Calculated properties

formula	space group	case	method	remark	result
4H-carborundum	-	nitrogen–carbon defect pair (N_i–C_i), 4H polytype, charge 0, spin 1/2, about C1 symmetry, nucleus: Si with 4 C at 1.85 to 1.91 Å, 2.44 Å from the atom with the most spin, mean of 2 alike	DD-PBE0 on HSE06 geometries	this charge is never the stable one	Voronoi atomic spin population ρ 0.032 electrons
c-elemental silicon	-	iron–indium defect pair (Fe_i–In_Si), charge 0, spin 3/2, about C2v symmetry, nucleus: Si with 4 Si at 2.35 to 2.39 Å and 1 Fe at 2.81 Å, 2.81 Å from the atom with the most spin	PBEsol on HSE06 geometries	-	Voronoi atomic spin population ρ -0.008 electrons
monoclinic hafnium(IV) oxide	P21/c	phosphorus atom occupying an oxygen lattice site, charge 0, spin 1/2, on the O site with 3 Hf at a mean 2.08 Å, about C1 symmetry, nucleus: Hf with 6 O at 2.03 to 2.24 Å and 1 P at 2.75 Å, 2.75 Å from the atom with the most spin	r²SCAN on HSE06 geometries	this charge is never the stable one	Voronoi atomic spin population ρ 0.035 electrons
β-Si3N4	P63/m	Si on N's site next to interstitial O, charge 0, spin 1/2, on the N site with 3 Si at a mean 1.74 Å, about C1 symmetry, nucleus: Si with 3 N at 1.75 to 1.78 Å and 1 Si at 2.27 Å, 2.27 Å from the atom with the most spin	PBEsol on HSE06 geometries	this charge is never the stable one	Voronoi atomic spin population ρ 0.009 electrons
alpha-quartz silicon(IV) oxide	-	nitrogen–nitrogen defect pair (N_O–N_O), charge +1, spin 1/2, about C1 symmetry, nucleus: Si with 3 O at 1.58 to 1.61 Å and 1 N at 1.81 Å, 1.81 Å from the atom with the most spin	HSE06	-	Voronoi atomic spin population ρ 0.005 electrons; s-projected spin magnetization within the atom's PAW sphere -0.002 electrons; p-orbital spin population in the atom's PAW sphere -0.003 electrons; d-orbital spin population in the atom's PAW sphere 0.003 electrons
sinoite (disilicon dinitride oxide)	-	carbon atom occupying a nitrogen lattice site, charge 0, spin 1/2, about C1 symmetry, nucleus: Si with 1 O at 1.63 Å, 2 N at 1.72 to 1.73 Å and 1 C at 1.80 Å, 1.8 Å from the atom with the most spin, mean of 2 alike	DD-PBE0 on HSE06 geometries	-	Voronoi atomic spin population ρ 0.016 electrons